{"compound": "CH2C(O)CHC(C)O* + O* → CH2C(O)CC(C)O* + OH* on Mo(321)", "method": "harmonic transition-state theory on r2SCAN+rVV10//rev-vdW-DF2", "remark": "the same calculation in rev-vdW-DF2 missed its lab check on barriers", "common logarithm of the rate constant of the forward reaction in s⁻¹ per site, at 200 °C and unit coverages": -4.0, "common logarithm of the rate constant of the forward reaction in s⁻¹ per site, at 300 °C and unit coverages": -0.9, "common logarithm of the rate constant of the forward reaction in s⁻¹ per site, at 400 °C and unit coverages": 1.2, "log10 of the site-normalized backward rate constant in s⁻¹ at unit coverages, 300 °C": 5.0}
{"compound": "the gas-phase dissociative electron attachment e⁻ + 1-C4H8 → allyl⁻ + CH3", "system": "parent molecule: 1-butene, allyl: allyl radical", "method": "PBE0-D3(BJ)//ωB97X-D3(BJ)", "remark": "not checked against measurements", "thermochemical threshold at 0 K [eV]": 2.64}
{"compound": "vacuum-separated Hf0.5Zr0.5O2 (-111) slab containing 6 cation layers and constructed from the monoclinic structure (space group P21/c)", "system": "Hf and Zr in alternate planes, bare, doped with 2 La for Hf and 1 O vacancy per 44 Å² cell, dopants in the middle layers", "method": "one-shot HSE06 on r2SCAN+rVV10 orbitals and geometries", "remark": "not checked against measurements; the k-mesh can miss a band edge", "ionisation energy on the higher-vacuum-level side [eV]": 7.58, "ionization potential (IP) at the face with the lower vacuum level [eV]": 7.25, "higher-vacuum-level-side electron affinity [eV]": 3.20, "EA (lower-vacuum-level face) [eV]": 2.87, "calculated band gap E_g (counting any surface states) [eV]": 4.4}
{"compound": "bond scission of adsorbed H2O that gives OH* and H* on rhodium (211)", "method": "RPBE//rev-vdW-DF2", "barrier height from the adsorbed reactant to the transition state [eV]": 0.86, "E_TS − E(gas-phase reactant) [eV]": 0.63}
{"compound": "C on Si's site with added H near the interface of SiO2 on the polar faces of 4H-SiC", "system": "0.8 Å into the 4H-SiC from interface 1, the Si face, (0001), of 4H-SiC against SiO2", "method": "HSE06", "remark": "one site in one model; the passivant doesn't stay bonded at the defect", "net spin magnetic moment in charge state +1 [μB]": 0.00}
{"compound": "the gas-phase dissociative electron attachment e⁻ + ZrH3 → ZrH2⁻ + H", "method": "CCSD(T)//ωB97X-D3(BJ)", "remark": "not checked against measurements", "thermochemical threshold at 0 K [eV]": 2.29}
{"compound": "wurtzite Ga0.75Sc0.25N with Y on 8.33% of the cation sites", "system": "stress-free, one quasi-random Ga32Sc12Y4N48 cell, uniform polarization reversal through the layered hexagonal structure", "method": "HSE06 on r2SCAN+rVV10 geometries", "remark": "not checked against measurements", "switching barrier E_b [meV per formula unit]": 226.4}
{"compound": "InAs", "space_group": "F-43m, No. 216", "system": "antiphase boundary on (110), after sliding sideways from the ideal structure, under 3% tensile strain along the plane's normal, counting the work against that constant stress, repeated every 31 Å", "method": "TASK on r2SCAN geometries", "remark": "not checked against measurements", "calculated band gap reduction [eV]": 0.312, "valence band maximum relative to that of the perfect crystal [eV]": 0.267, "ΔE_c relative to the perfect crystal (positive = higher in energy) [eV]": -0.045}
{"compound": "amorphous 4:2:3 indium-gallium-zinc oxide", "system": "O atom (bonded to 2 In, 1 Ga and 1 Zn; 3.42 Å from the defect) at an O vacancy (charge 0; the missing O was bonded to 3 In; nearest metals In at 1.6 Å, In at 2.0 Å, In at 2.2 Å, Ga at 3.0 Å and Zn at 3.2 Å)", "method": "LAK on r2SCAN geometries", "remark": "such values missed their lab check; a learned potential made the glass", "¹⁷O quadrupole coupling C_Q (eQV_zz/h) [MHz]": 2.38}
{"compound": "gas-phase negative ion formation via e⁻ + CrOBr2 → CrOBr + Br⁻", "method": "CCSD(T)//ωB97X-D3(BJ)", "remark": "not checked against measurements; some of this molecule's thresholds have a large triples correction; spin-contaminated", "thermochemical threshold at 0 K [eV]": -0.13}
{"compound": "sinoite (Si2ON2)", "system": "Ta_i", "method": "DD-RSH-CAM", "remark": "a lower state may be missing; spin-orbit coupling matters here, and is left out; less sure for a partly filled d or f shell; the carriers may be the host's own; a charge may not be stable; the host's gap may be too wide; this method missed its lab check", "ε(+4/+3) − E_v [eV]": 0.70, "E_c − ε(+4/+3) [eV]": 7.41}
{"compound": "gas-phase reaction Sn(NMe2) → Sn + NMe2", "method": "a collision-limit estimate on CCSD(T)//PBE0-D3(BJ)", "remark": "not checked against measurements; spin-orbit coupling is treated only roughly", "log10 of an upper bound on the high-pressure rate constant in s⁻¹ at 200 °C": -9.8, "log10 of an upper bound on the high-pressure rate constant in s⁻¹ at 300 °C": -5.3, "log10 of an upper bound on the high-pressure rate constant in s⁻¹ at 400 °C": -2.2}